Relaxed structures from a DFT study of these cases:
- a 2-atom In cluster on bare WC(0001), ending in W
- a single In adatom on bare WC(0001), ending in W
- a 3-atom In cluster on bare WC(0001), ending in W
- a 4-atom In cluster on bare WC(0001), ending in W

They can include metastable forms and reference structures, such as a clean host or a free molecule. Learned potentials proposed many of the starting structures, and made any amorphous part.

A slab (C36InW48), relaxed in r2SCAN+rVV10 with the first 36 atoms held:
85
Lattice="10.0706 0 0 -5.0353 8.7213 0 0 0 27" pbc="T T F"
W 0 0 2
W 5.035 0 2
W 2.518 1.454 2
W 7.553 1.454 2
W 0 2.907 2
W 5.035 2.907 2
W -2.518 4.361 2
W 2.518 4.361 2
W 0 5.814 2
W 5.035 5.814 2
W -2.518 7.268 2
W 2.518 7.268 2
C 1.678 0 3.416
C 6.714 0 3.416
C -0.839 1.454 3.416
C 4.196 1.454 3.416
C 1.678 2.907 3.416
C 6.714 2.907 3.416
C -0.839 4.361 3.416
C 4.196 4.361 3.416
C -3.357 5.814 3.416
C 1.678 5.814 3.416
C -0.839 7.268 3.416
C 4.196 7.268 3.416
W 0 0 4.833
W 5.035 0 4.833
W 2.518 1.454 4.833
W 7.553 1.454 4.833
W 0 2.907 4.833
W 5.035 2.907 4.833
W -2.518 4.361 4.833
W 2.518 4.361 4.833
W 0 5.814 4.833
W 5.035 5.814 4.833
W -2.518 7.268 4.833
W 2.518 7.268 4.833
C 1.679 0 6.254
C 6.714 0.001 6.254
C -0.839 1.454 6.255
C 4.196 1.453 6.254
C 1.678 2.908 6.255
C 6.713 2.908 6.254
C -0.838 4.361 6.255
C 4.195 4.361 6.255
C 1.678 5.814 6.255
C 6.713 5.814 6.254
C -0.839 7.267 6.255
C 4.196 7.269 6.254
W 0.001 0 7.668
W 5.036 0 7.668
W 2.518 1.453 7.668
W 7.553 1.454 7.668
W 0 2.908 7.671
W 5.035 2.907 7.668
W -2.519 4.361 7.668
W 2.517 4.361 7.671
W 0 5.814 7.671
W 5.035 5.815 7.668
W -2.518 7.267 7.668
W 2.518 7.269 7.668
C 6.715 0.002 9.105
C 9.228 1.448 9.106
C 4.197 1.452 9.105
C 1.681 2.903 9.107
C 6.712 2.908 9.105
C -0.844 4.362 9.107
C 4.203 4.361 9.106
C 1.681 5.819 9.106
C 6.712 5.814 9.105
C -0.842 7.274 9.106
C 4.197 7.27 9.105
C -3.355 8.72 9.105
W 5.036 0.002 10.458
W 2.517 1.454 10.454
W 7.551 1.453 10.458
W -0.005 2.898 10.466
W 5.036 2.906 10.458
W -2.517 4.361 10.454
W 2.529 4.361 10.466
W -0.005 5.824 10.467
W 5.036 5.816 10.458
W -2.519 7.268 10.458
W 2.517 7.267 10.454
W -5.035 8.72 10.458
In 0.834 4.351 13.015

A slab (C36InW48), relaxed in r2SCAN+rVV10 with the first 36 atoms held:
85
Lattice="10.0706 0 0 -5.0353 8.7213 0 0 0 27" pbc="T T F"
W 0 0 2
W 5.035 0 2
W 2.518 1.454 2
W 7.553 1.454 2
W 0 2.907 2
W 5.035 2.907 2
W -2.518 4.361 2
W 2.518 4.361 2
W 0 5.814 2
W 5.035 5.814 2
W -2.518 7.268 2
W 2.518 7.268 2
C 1.678 0 3.416
C 6.714 0 3.416
C -0.839 1.454 3.416
C 4.196 1.454 3.416
C 1.678 2.907 3.416
C 6.714 2.907 3.416
C -0.839 4.361 3.416
C 4.196 4.361 3.416
C -3.357 5.814 3.416
C 1.678 5.814 3.416
C -0.839 7.268 3.416
C 4.196 7.268 3.416
W 0 0 4.833
W 5.035 0 4.833
W 2.518 1.454 4.833
W 7.553 1.454 4.833
W 0 2.907 4.833
W 5.035 2.907 4.833
W -2.518 4.361 4.833
W 2.518 4.361 4.833
W 0 5.814 4.833
W 5.035 5.814 4.833
W -2.518 7.268 4.833
W 2.518 7.268 4.833
C 1.678 0.001 6.254
C -0.838 1.454 6.254
C 4.196 1.454 6.253
C 1.679 2.909 6.253
C 6.714 2.906 6.253
C -0.839 4.361 6.253
C 4.197 4.361 6.254
C 1.678 5.815 6.254
C 6.713 5.813 6.254
C -0.841 7.268 6.253
C 4.196 7.268 6.255
C 1.678 8.72 6.254
W 0.001 0.002 7.672
W 5.034 0 7.668
W 2.518 1.455 7.668
W 7.553 1.453 7.668
W 0 2.909 7.668
W 5.036 2.906 7.668
W -2.517 4.36 7.668
W 2.518 4.361 7.669
W -0.001 5.814 7.668
W 5.036 5.813 7.672
W -2.518 7.268 7.668
W 2.516 7.268 7.672
C 1.685 0.004 9.102
C 6.707 0.003 9.102
C -0.839 1.462 9.102
C 4.196 1.454 9.106
C 1.681 2.911 9.106
C 6.716 2.904 9.105
C -0.839 4.361 9.106
C 4.196 4.353 9.102
C -3.35 5.81 9.102
C 1.671 5.811 9.102
C -0.844 7.268 9.106
C 4.196 7.269 9.105
W 0.003 0.006 10.463
W 7.556 1.449 10.461
W 2.518 1.46 10.457
W 0.006 2.911 10.458
W 5.041 2.904 10.457
W 2.521 4.366 10.461
W 7.553 4.354 10.458
W -0.006 5.818 10.457
W 5.039 5.808 10.463
W -2.523 7.268 10.461
W 2.511 7.269 10.463
W -0.007 8.718 10.458
In 4.197 7.233 13.007

A slab (C36InW48), relaxed in RPBE with the first 36 atoms held:
85
Lattice="10.0706 0 0 -5.0353 8.7213 0 0 0 27" pbc="T T F"
W 0 0 2
W 5.035 0 2
W 2.518 1.454 2
W 7.553 1.454 2
W 0 2.907 2
W 5.035 2.907 2
W -2.518 4.361 2
W 2.518 4.361 2
W 0 5.814 2
W 5.035 5.814 2
W -2.518 7.268 2
W 2.518 7.268 2
C 1.678 0 3.416
C 6.714 0 3.416
C -0.839 1.454 3.416
C 4.196 1.454 3.416
C 1.678 2.907 3.416
C 6.714 2.907 3.416
C -0.839 4.361 3.416
C 4.196 4.361 3.416
C -3.357 5.814 3.416
C 1.678 5.814 3.416
C -0.839 7.268 3.416
C 4.196 7.268 3.416
W 0 0 4.833
W 5.035 0 4.833
W 2.518 1.454 4.833
W 7.553 1.454 4.833
W 0 2.907 4.833
W 5.035 2.907 4.833
W -2.518 4.361 4.833
W 2.518 4.361 4.833
W 0 5.814 4.833
W 5.035 5.814 4.833
W -2.518 7.268 4.833
W 2.518 7.268 4.833
C 1.679 0 6.273
C 6.714 0.001 6.273
C -0.839 1.454 6.273
C 4.196 1.453 6.273
C 1.678 2.908 6.273
C 6.713 2.908 6.273
C -0.839 4.361 6.273
C 4.195 4.361 6.273
C 1.678 5.814 6.273
C 6.713 5.814 6.273
C -0.839 7.267 6.273
C 4.196 7.269 6.273
W 0 0 7.703
W 5.036 0 7.703
W 2.518 1.453 7.702
W 7.553 1.454 7.703
W 0 2.907 7.705
W 5.035 2.907 7.703
W 2.517 4.361 7.705
W 7.552 4.361 7.702
W 0 5.814 7.705
W 5.035 5.814 7.703
W -2.518 7.267 7.703
W 2.518 7.269 7.702
C 6.715 0.003 9.157
C 9.229 1.449 9.158
C 4.198 1.452 9.157
C 1.681 2.903 9.158
C 6.711 2.907 9.157
C -0.844 4.361 9.158
C 4.202 4.361 9.158
C 1.681 5.818 9.158
C 6.711 5.815 9.157
C -0.842 7.273 9.158
C 4.198 7.27 9.157
C -3.356 8.719 9.157
W 0.001 0 10.526
W 5.036 0 10.526
W 2.518 1.453 10.52
W 7.552 1.455 10.526
W -0.004 2.901 10.532
W 5.035 2.906 10.526
W -2.518 4.361 10.52
W 2.524 4.361 10.532
W -0.004 5.82 10.532
W 5.035 5.815 10.526
W -2.518 7.267 10.526
W 2.518 7.268 10.52
In 0.846 4.371 13.22

A slab (C36InW48), relaxed in PBEsol with the first 36 atoms held:
85
Lattice="10.0706 0 0 -5.0353 8.7213 0 0 0 27" pbc="T T F"
W 0 0 2
W 5.035 0 2
W 2.518 1.454 2
W 7.553 1.454 2
W 0 2.907 2
W 5.035 2.907 2
W -2.518 4.361 2
W 2.518 4.361 2
W 0 5.814 2
W 5.035 5.814 2
W -2.518 7.268 2
W 2.518 7.268 2
C 1.678 0 3.416
C 6.714 0 3.416
C -0.839 1.454 3.416
C 4.196 1.454 3.416
C 1.678 2.907 3.416
C 6.714 2.907 3.416
C -0.839 4.361 3.416
C 4.196 4.361 3.416
C -3.357 5.814 3.416
C 1.678 5.814 3.416
C -0.839 7.268 3.416
C 4.196 7.268 3.416
W 0 0 4.833
W 5.035 0 4.833
W 2.518 1.454 4.833
W 7.553 1.454 4.833
W 0 2.907 4.833
W 5.035 2.907 4.833
W -2.518 4.361 4.833
W 2.518 4.361 4.833
W 0 5.814 4.833
W 5.035 5.814 4.833
W -2.518 7.268 4.833
W 2.518 7.268 4.833
C 1.679 0 6.248
C 6.715 0.001 6.248
C -0.839 1.454 6.249
C 4.196 1.453 6.248
C 1.678 2.908 6.25
C 6.713 2.908 6.248
C -0.838 4.361 6.25
C 4.195 4.361 6.249
C 1.678 5.814 6.25
C 6.713 5.814 6.248
C -0.839 7.267 6.249
C 4.196 7.269 6.248
W 0.001 0.001 7.659
W 5.036 -0.001 7.659
W 2.518 1.453 7.659
W 7.553 1.454 7.659
W 0 2.908 7.662
W 5.034 2.907 7.659
W -2.519 4.361 7.659
W 2.517 4.361 7.662
W 0 5.814 7.662
W 5.034 5.814 7.659
W -2.518 7.267 7.659
W 2.518 7.269 7.659
C 6.715 0.002 9.092
C 9.228 1.447 9.093
C 4.197 1.452 9.092
C 1.681 2.903 9.093
C 6.711 2.908 9.092
C -0.844 4.361 9.093
C 4.203 4.361 9.093
C 1.681 5.819 9.093
C 6.712 5.814 9.092
C -0.843 7.274 9.093
C 4.197 7.27 9.092
C -3.356 8.72 9.092
W 5.036 0.002 10.438
W 2.516 1.456 10.432
W 7.551 1.453 10.438
W -0.006 2.898 10.447
W 5.037 2.906 10.438
W -2.515 4.361 10.432
W 2.528 4.361 10.447
W -0.006 5.824 10.447
W 5.037 5.816 10.438
W -2.519 7.268 10.438
W 2.516 7.266 10.432
W -5.035 8.72 10.438
In 0.84 4.358 12.947

A slab (C36In2W48, net moment 0.9 μB), relaxed in r2SCAN+rVV10 with the first 36 atoms held:
86
Lattice="10.0706 0 0 -5.0353 8.7213 0 0 0 27" pbc="T T F"
W 0 0 2
W 5.035 0 2
W 2.518 1.454 2
W 7.553 1.454 2
W 0 2.907 2
W 5.035 2.907 2
W -2.518 4.361 2
W 2.518 4.361 2
W 0 5.814 2
W 5.035 5.814 2
W -2.518 7.268 2
W 2.518 7.268 2
C 1.678 0 3.416
C 6.714 0 3.416
C -0.839 1.454 3.416
C 4.196 1.454 3.416
C 1.678 2.907 3.416
C 6.714 2.907 3.416
C -0.839 4.361 3.416
C 4.196 4.361 3.416
C -3.357 5.814 3.416
C 1.678 5.814 3.416
C -0.839 7.268 3.416
C 4.196 7.268 3.416
W 0 0 4.833
W 5.035 0 4.833
W 2.518 1.454 4.833
W 7.553 1.454 4.833
W 0 2.907 4.833
W 5.035 2.907 4.833
W -2.518 4.361 4.833
W 2.518 4.361 4.833
W 0 5.814 4.833
W 5.035 5.814 4.833
W -2.518 7.268 4.833
W 2.518 7.268 4.833
C 1.679 0 6.255
C 6.714 -0.001 6.253
C -0.839 1.453 6.253
C 4.197 1.455 6.252
C 1.679 2.907 6.254
C 6.714 2.907 6.253
C -0.841 4.36 6.252
C 4.195 4.361 6.255
C -3.356 5.815 6.255
C 1.679 5.814 6.255
C -0.84 7.268 6.254
C 4.196 7.268 6.254
W 0 0 7.67
W 5.037 0.001 7.665
W 2.518 1.453 7.667
W 7.553 1.453 7.667
W -0.002 2.906 7.665
W 5.035 2.907 7.67
W -2.518 4.361 7.67
W 2.516 4.36 7.672
W 0 5.814 7.667
W 5.035 5.815 7.669
W -2.516 7.269 7.672
W 2.518 7.268 7.67
C 1.678 0.007 9.109
C -0.838 1.453 9.105
C 4.2 1.455 9.104
C 1.67 2.896 9.096
C 6.715 2.906 9.101
C -0.842 4.359 9.103
C 4.185 4.359 9.106
C -3.351 5.824 9.106
C 1.673 5.819 9.109
C -0.825 7.269 9.096
C 4.19 7.279 9.102
C 1.678 8.72 9.105
W 0.003 0.006 10.463
W 5.04 0.001 10.451
W 2.519 1.461 10.46
W 7.554 1.45 10.457
W -0.004 2.904 10.451
W 5.04 2.902 10.462
W 2.484 4.342 10.478
W 7.556 4.354 10.462
W -0.006 5.817 10.46
W 5.038 5.81 10.455
W -2.484 7.287 10.478
W 2.511 7.269 10.463
In 3.771 4.971 12.934
In -3.674 6.49 12.934

A slab (C36In2W48, net moment 1 μB), relaxed in r2SCAN+rVV10 with the first 36 atoms held:
86
Lattice="10.0706 0 0 -5.0353 8.7213 0 0 0 27" pbc="T T F"
W 0 0 2
W 5.035 0 2
W 2.518 1.454 2
W 7.553 1.454 2
W 0 2.907 2
W 5.035 2.907 2
W -2.518 4.361 2
W 2.518 4.361 2
W 0 5.814 2
W 5.035 5.814 2
W -2.518 7.268 2
W 2.518 7.268 2
C 1.678 0 3.416
C 6.714 0 3.416
C -0.839 1.454 3.416
C 4.196 1.454 3.416
C 1.678 2.907 3.416
C 6.714 2.907 3.416
C -0.839 4.361 3.416
C 4.196 4.361 3.416
C -3.357 5.814 3.416
C 1.678 5.814 3.416
C -0.839 7.268 3.416
C 4.196 7.268 3.416
W 0 0 4.833
W 5.035 0 4.833
W 2.518 1.454 4.833
W 7.553 1.454 4.833
W 0 2.907 4.833
W 5.035 2.907 4.833
W -2.518 4.361 4.833
W 2.518 4.361 4.833
W 0 5.814 4.833
W 5.035 5.814 4.833
W -2.518 7.268 4.833
W 2.518 7.268 4.833
C 1.678 0 6.257
C 6.712 0 6.252
C -0.838 1.453 6.253
C 4.195 1.453 6.255
C 1.68 2.906 6.253
C 6.714 2.908 6.251
C -0.838 4.361 6.253
C 4.196 4.36 6.253
C -3.357 5.815 6.253
C 1.678 5.814 6.253
C -0.84 7.268 6.256
C 4.197 7.269 6.254
W 0 0.001 7.673
W 5.036 0 7.671
W 2.517 1.452 7.674
W 7.553 1.456 7.663
W 0.002 2.908 7.667
W 5.035 2.908 7.667
W -2.517 4.36 7.665
W 2.518 4.36 7.666
W 0 5.815 7.671
W 5.034 5.814 7.668
W -2.518 7.268 7.673
W 2.518 7.267 7.666
C 1.671 0 9.122
C 6.725 0.003 9.092
C 4.192 1.459 9.106
C 9.222 1.467 9.095
C 1.681 2.906 9.107
C 6.716 2.91 9.101
C -0.836 4.357 9.103
C 4.196 4.358 9.104
C 1.681 5.813 9.101
C 6.703 5.802 9.094
C -0.837 7.269 9.112
C 4.189 7.261 9.108
W 5.069 0.015 10.468
W 10.032 0.02 10.475
W 2.525 1.467 10.469
W 7.553 1.46 10.451
W 0 2.906 10.459
W 5.04 2.913 10.457
W -2.517 4.358 10.455
W 2.519 4.364 10.452
W 0.009 5.801 10.464
W 5.028 5.812 10.461
W -2.519 7.227 10.466
W 2.511 7.269 10.457
In -1.034 7.893 12.925
In -3.977 8.026 12.957

A slab (C36In2W48), relaxed in r2SCAN+rVV10 with the first 36 atoms held:
86
Lattice="10.0706 0 0 -5.0353 8.7213 0 0 0 27" pbc="T T F"
W 0 0 2
W 5.035 0 2
W 2.518 1.454 2
W 7.553 1.454 2
W 0 2.907 2
W 5.035 2.907 2
W -2.518 4.361 2
W 2.518 4.361 2
W 0 5.814 2
W 5.035 5.814 2
W -2.518 7.268 2
W 2.518 7.268 2
C 1.678 0 3.416
C 6.714 0 3.416
C -0.839 1.454 3.416
C 4.196 1.454 3.416
C 1.678 2.907 3.416
C 6.714 2.907 3.416
C -0.839 4.361 3.416
C 4.196 4.361 3.416
C -3.357 5.814 3.416
C 1.678 5.814 3.416
C -0.839 7.268 3.416
C 4.196 7.268 3.416
W 0 0 4.833
W 5.035 0 4.833
W 2.518 1.454 4.833
W 7.553 1.454 4.833
W 0 2.907 4.833
W 5.035 2.907 4.833
W -2.518 4.361 4.833
W 2.518 4.361 4.833
W 0 5.814 4.833
W 5.035 5.814 4.833
W -2.518 7.268 4.833
W 2.518 7.268 4.833
C 1.68 0 6.254
C 6.714 0 6.252
C -0.838 1.452 6.253
C 4.197 1.456 6.253
C 1.679 2.907 6.252
C 6.715 2.908 6.254
C -0.84 4.359 6.254
C 4.195 4.362 6.255
C -3.357 5.814 6.26
C 1.676 5.814 6.253
C -0.84 7.269 6.254
C 4.196 7.266 6.255
W 0 -0.001 7.668
W 5.036 0.002 7.665
W 2.518 1.455 7.665
W 7.554 1.452 7.665
W 0.001 2.906 7.665
W 5.036 2.908 7.668
W -2.518 4.36 7.675
W 2.516 4.361 7.665
W -0.001 5.814 7.668
W 5.035 5.814 7.675
W -2.518 7.268 7.675
W 2.516 7.268 7.665
C 1.677 0.011 9.097
C 6.714 0 9.101
C -0.835 1.447 9.104
C 4.2 1.46 9.104
C 1.678 2.907 9.101
C 6.713 2.896 9.097
C -0.83 4.356 9.097
C 4.187 4.354 9.097
C -3.357 5.814 9.133
C 1.67 5.814 9.104
C -0.829 7.272 9.097
C 4.187 7.274 9.097
W 5.038 0.01 10.453
W 7.56 1.447 10.453
W 2.525 1.461 10.453
W 0.003 2.898 10.453
W 5.04 2.915 10.462
W -2.494 4.319 10.469
W 2.508 4.363 10.453
W -0.008 5.814 10.463
W 4.987 5.814 10.469
W -2.493 7.31 10.468
W 2.508 7.266 10.454
W -5.031 8.714 10.463
In -3.355 5.824 12.78
In 6.601 5.639 15.683

A slab (C36In2W48), relaxed in RPBE with the first 36 atoms held:
86
Lattice="10.0706 0 0 -5.0353 8.7213 0 0 0 27" pbc="T T F"
W 0 0 2
W 5.035 0 2
W 2.518 1.454 2
W 7.553 1.454 2
W 0 2.907 2
W 5.035 2.907 2
W -2.518 4.361 2
W 2.518 4.361 2
W 0 5.814 2
W 5.035 5.814 2
W -2.518 7.268 2
W 2.518 7.268 2
C 1.678 0 3.416
C 6.714 0 3.416
C -0.839 1.454 3.416
C 4.196 1.454 3.416
C 1.678 2.907 3.416
C 6.714 2.907 3.416
C -0.839 4.361 3.416
C 4.196 4.361 3.416
C -3.357 5.814 3.416
C 1.678 5.814 3.416
C -0.839 7.268 3.416
C 4.196 7.268 3.416
W 0 0 4.833
W 5.035 0 4.833
W 2.518 1.454 4.833
W 7.553 1.454 4.833
W 0 2.907 4.833
W 5.035 2.907 4.833
W -2.518 4.361 4.833
W 2.518 4.361 4.833
W 0 5.814 4.833
W 5.035 5.814 4.833
W -2.518 7.268 4.833
W 2.518 7.268 4.833
C 1.679 0 6.273
C 6.714 -0.001 6.272
C -0.839 1.453 6.272
C 4.197 1.455 6.271
C 1.679 2.907 6.273
C 6.714 2.907 6.272
C -0.841 4.36 6.271
C 4.195 4.361 6.274
C -3.357 5.815 6.274
C 1.679 5.814 6.273
C -0.84 7.268 6.273
C 4.196 7.268 6.273
W 0 0 7.703
W 5.037 0.001 7.7
W 2.518 1.454 7.702
W 7.553 1.453 7.701
W -0.001 2.906 7.7
W 5.035 2.907 7.705
W -2.517 4.361 7.705
W 2.516 4.36 7.706
W 0 5.814 7.702
W 5.035 5.815 7.707
W -2.517 7.269 7.706
W 2.518 7.268 7.703
C 1.671 2.897 9.149
C 6.715 2.905 9.15
C -0.827 7.269 9.149
C 1.68 0.006 9.159
C -0.838 1.452 9.157
C 4.198 1.454 9.157
C -0.841 4.359 9.157
C 4.187 4.359 9.16
C -3.351 5.821 9.161
C 1.672 5.816 9.159
C 4.192 7.276 9.153
C 1.679 8.72 9.157
W 0.002 0.003 10.526
W 5.043 0.003 10.519
W 2.518 1.46 10.527
W 7.554 1.451 10.523
W -0.006 2.902 10.519
W 5.044 2.906 10.529
W 2.489 4.347 10.541
W 7.55 4.352 10.529
W -0.006 5.817 10.527
W 5.037 5.81 10.527
W -2.491 7.285 10.542
W 2.514 7.268 10.526
In 3.775 4.832 13.114
In -3.557 6.41 13.112

A slab (C36In2W48), relaxed in PBEsol with the first 36 atoms held:
86
Lattice="10.0706 0 0 -5.0353 8.7213 0 0 0 27" pbc="T T F"
W 0 0 2
W 5.035 0 2
W 2.518 1.454 2
W 7.553 1.454 2
W 0 2.907 2
W 5.035 2.907 2
W -2.518 4.361 2
W 2.518 4.361 2
W 0 5.814 2
W 5.035 5.814 2
W -2.518 7.268 2
W 2.518 7.268 2
C 1.678 0 3.416
C 6.714 0 3.416
C -0.839 1.454 3.416
C 4.196 1.454 3.416
C 1.678 2.907 3.416
C 6.714 2.907 3.416
C -0.839 4.361 3.416
C 4.196 4.361 3.416
C -3.357 5.814 3.416
C 1.678 5.814 3.416
C -0.839 7.268 3.416
C 4.196 7.268 3.416
W 0 0 4.833
W 5.035 0 4.833
W 2.518 1.454 4.833
W 7.553 1.454 4.833
W 0 2.907 4.833
W 5.035 2.907 4.833
W -2.518 4.361 4.833
W 2.518 4.361 4.833
W 0 5.814 4.833
W 5.035 5.814 4.833
W -2.518 7.268 4.833
W 2.518 7.268 4.833
C 1.679 0 6.249
C 6.714 -0.001 6.247
C -0.839 1.453 6.247
C 4.198 1.455 6.247
C 1.678 2.907 6.248
C 6.714 2.907 6.247
C -0.841 4.36 6.247
C 4.195 4.361 6.249
C -3.357 5.815 6.249
C 1.678 5.814 6.249
C -0.839 7.268 6.248
C 4.196 7.268 6.248
W 0 0.001 7.66
W 5.037 0.001 7.657
W 2.518 1.454 7.659
W 7.553 1.453 7.658
W -0.002 2.906 7.657
W 5.035 2.906 7.662
W -2.517 4.361 7.662
W 2.516 4.36 7.663
W 0 5.814 7.659
W 5.035 5.815 7.661
W -2.516 7.269 7.663
W 2.517 7.268 7.66
C 1.68 0.007 9.093
C -0.838 1.452 9.092
C 4.199 1.453 9.093
C 1.669 2.896 9.084
C 6.716 2.904 9.083
C -0.84 4.358 9.093
C 4.184 4.358 9.094
C -3.349 5.824 9.094
C 1.672 5.816 9.093
C -0.825 7.27 9.084
C 4.189 7.28 9.084
C 1.679 8.719 9.092
W 0.003 0.003 10.44
W 5.043 0.002 10.434
W 2.518 1.46 10.44
W 7.554 1.452 10.436
W -0.006 2.901 10.434
W 5.046 2.906 10.443
W 7.549 4.351 10.443
W -0.006 5.817 10.44
W 5.036 5.813 10.432
W 2.514 7.267 10.44
W 2.482 4.343 10.457
W -2.484 7.289 10.457
In 3.848 4.819 12.88
In -3.581 6.346 12.88

A slab (C36In2W48), relaxed in RPBE with the first 36 atoms held:
86
Lattice="10.0706 0 0 -5.0353 8.7213 0 0 0 27" pbc="T T F"
W 0 0 2
W 5.035 0 2
W 2.518 1.454 2
W 7.553 1.454 2
W 0 2.907 2
W 5.035 2.907 2
W -2.518 4.361 2
W 2.518 4.361 2
W 0 5.814 2
W 5.035 5.814 2
W -2.518 7.268 2
W 2.518 7.268 2
C 1.678 0 3.416
C 6.714 0 3.416
C -0.839 1.454 3.416
C 4.196 1.454 3.416
C 1.678 2.907 3.416
C 6.714 2.907 3.416
C -0.839 4.361 3.416
C 4.196 4.361 3.416
C -3.357 5.814 3.416
C 1.678 5.814 3.416
C -0.839 7.268 3.416
C 4.196 7.268 3.416
W 0 0 4.833
W 5.035 0 4.833
W 2.518 1.454 4.833
W 7.553 1.454 4.833
W 0 2.907 4.833
W 5.035 2.907 4.833
W -2.518 4.361 4.833
W 2.518 4.361 4.833
W 0 5.814 4.833
W 5.035 5.814 4.833
W -2.518 7.268 4.833
W 2.518 7.268 4.833
C 1.68 0 6.273
C 6.714 0 6.271
C -0.838 1.452 6.272
C 4.197 1.456 6.272
C 1.679 2.907 6.271
C 6.715 2.907 6.273
C -0.84 4.359 6.273
C 4.195 4.362 6.273
C -3.357 5.814 6.279
C 1.676 5.814 6.272
C -0.84 7.269 6.273
C 4.195 7.266 6.273
W 0.001 -0.001 7.702
W 5.036 0.002 7.7
W 2.519 1.456 7.7
W 7.554 1.452 7.7
W 0.001 2.905 7.7
W 5.036 2.908 7.702
W -2.517 4.36 7.711
W 2.515 4.361 7.7
W -0.001 5.814 7.702
W 5.034 5.814 7.711
W -2.517 7.269 7.711
W 2.515 7.268 7.7
C 1.676 0.011 9.15
C 6.714 0 9.154
C -0.835 1.446 9.157
C 4.2 1.461 9.157
C 1.679 2.907 9.155
C 6.712 2.896 9.15
C -0.829 4.357 9.15
C 4.187 4.354 9.15
C -3.357 5.814 9.186
C 1.67 5.814 9.157
C -0.829 7.272 9.15
C 4.188 7.275 9.151
W 5.038 0.009 10.521
W 7.56 1.447 10.521
W 2.524 1.46 10.521
W 0.003 2.898 10.521
W 5.039 2.914 10.53
W -2.496 4.322 10.538
W 2.509 4.363 10.521
W -0.008 5.814 10.53
W 4.991 5.814 10.538
W -2.495 7.306 10.538
W 2.508 7.266 10.521
W -5.031 8.715 10.531
In -3.354 5.825 12.936
In 6.566 5.58 15.91

A slab (C36In2W48), relaxed in PBEsol with the first 36 atoms held:
86
Lattice="10.0706 0 0 -5.0353 8.7213 0 0 0 27" pbc="T T F"
W 0 0 2
W 5.035 0 2
W 2.518 1.454 2
W 7.553 1.454 2
W 0 2.907 2
W 5.035 2.907 2
W -2.518 4.361 2
W 2.518 4.361 2
W 0 5.814 2
W 5.035 5.814 2
W -2.518 7.268 2
W 2.518 7.268 2
C 1.678 0 3.416
C 6.714 0 3.416
C -0.839 1.454 3.416
C 4.196 1.454 3.416
C 1.678 2.907 3.416
C 6.714 2.907 3.416
C -0.839 4.361 3.416
C 4.196 4.361 3.416
C -3.357 5.814 3.416
C 1.678 5.814 3.416
C -0.839 7.268 3.416
C 4.196 7.268 3.416
W 0 0 4.833
W 5.035 0 4.833
W 2.518 1.454 4.833
W 7.553 1.454 4.833
W 0 2.907 4.833
W 5.035 2.907 4.833
W -2.518 4.361 4.833
W 2.518 4.361 4.833
W 0 5.814 4.833
W 5.035 5.814 4.833
W -2.518 7.268 4.833
W 2.518 7.268 4.833
C 1.68 0 6.249
C 6.714 0 6.247
C -0.838 1.452 6.248
C 4.197 1.455 6.248
C 1.679 2.907 6.247
C 6.715 2.908 6.249
C -0.841 4.359 6.249
C 4.196 4.362 6.249
C 1.677 5.814 6.248
C -0.841 7.269 6.249
C 4.196 7.266 6.249
C -3.357 5.814 6.254
W 0 0 7.66
W 5.036 0.001 7.657
W 2.518 1.455 7.657
W 7.553 1.452 7.657
W 0.001 2.906 7.657
W 5.035 2.907 7.659
W -2.518 4.361 7.668
W 2.516 4.361 7.657
W 0 5.814 7.659
W 5.036 5.814 7.668
W -2.518 7.268 7.668
W 2.517 7.268 7.657
C 1.677 0.009 9.085
C 6.714 0 9.089
C -0.836 1.448 9.093
C 4.2 1.46 9.092
C 1.678 2.907 9.089
C 6.713 2.898 9.085
C -0.831 4.357 9.085
C 4.189 4.355 9.085
C -3.357 5.814 9.125
C 1.671 5.814 9.093
C -0.83 7.271 9.085
C 4.189 7.274 9.085
W 5.038 0.008 10.433
W 7.559 1.447 10.433
W 2.524 1.46 10.433
W 0.003 2.899 10.434
W 5.039 2.914 10.441
W 2.509 4.363 10.433
W -0.008 5.814 10.442
W 2.509 7.266 10.433
W -5.031 8.715 10.442
W -2.494 4.318 10.453
W 4.986 5.814 10.453
W -2.493 7.311 10.453
In -3.354 5.824 12.752
In 6.584 5.611 15.639

A slab (C36In3W48, net moment 0.7 μB), relaxed in r2SCAN+rVV10 with the first 36 atoms held:
87
Lattice="10.0706 0 0 -5.0353 8.7213 0 0 0 27" pbc="T T F"
W 0 0 2
W 5.035 0 2
W 2.518 1.454 2
W 7.553 1.454 2
W 0 2.907 2
W 5.035 2.907 2
W -2.518 4.361 2
W 2.518 4.361 2
W 0 5.814 2
W 5.035 5.814 2
W -2.518 7.268 2
W 2.518 7.268 2
C 1.678 0 3.416
C 6.714 0 3.416
C -0.839 1.454 3.416
C 4.196 1.454 3.416
C 1.678 2.907 3.416
C 6.714 2.907 3.416
C -0.839 4.361 3.416
C 4.196 4.361 3.416
C -3.357 5.814 3.416
C 1.678 5.814 3.416
C -0.839 7.268 3.416
C 4.196 7.268 3.416
W 0 0 4.833
W 5.035 0 4.833
W 2.518 1.454 4.833
W 7.553 1.454 4.833
W 0 2.907 4.833
W 5.035 2.907 4.833
W -2.518 4.361 4.833
W 2.518 4.361 4.833
W 0 5.814 4.833
W 5.035 5.814 4.833
W -2.518 7.268 4.833
W 2.518 7.268 4.833
C 6.712 0 6.252
C -0.838 1.454 6.253
C 4.197 1.452 6.252
C 1.677 2.907 6.253
C 6.715 2.91 6.252
C -0.839 4.361 6.259
C 4.196 4.362 6.253
C -3.357 5.814 6.259
C 1.675 5.814 6.253
C -0.839 7.268 6.259
C 4.197 7.267 6.253
C -3.355 8.718 6.253
W 5.036 0 7.672
W 2.518 1.454 7.663
W 7.555 1.452 7.661
W 0 2.908 7.673
W 5.033 2.908 7.661
W 2.516 4.36 7.663
W 7.552 4.359 7.676
W 0.001 5.815 7.677
W 5.036 5.814 7.673
W -2.518 7.268 7.677
W 2.518 7.269 7.663
W -5.035 8.72 7.663
C 1.676 0.01 9.091
C 6.727 0.003 9.094
C 9.233 1.442 9.097
C 4.192 1.466 9.094
C 1.684 2.902 9.099
C 6.707 2.895 9.087
C -0.842 4.358 9.121
C 4.185 4.356 9.097
C 1.688 5.817 9.091
C 6.713 5.81 9.121
C -0.835 7.274 9.123
C 4.189 7.27 9.099
W 7.562 1.449 10.448
W 2.522 1.461 10.45
W 5.027 2.912 10.448
W 2.521 7.276 10.449
W 5.067 0.054 10.478
W 0.014 2.873 10.47
W 7.525 4.312 10.481
W 2.515 4.358 10.453
W 0.032 5.823 10.478
W 4.998 5.809 10.47
W -2.526 7.3 10.477
W 5.034 8.718 10.453
In -0.78 4.444 12.878
In -3.316 5.908 12.878
In -0.699 7.515 12.89
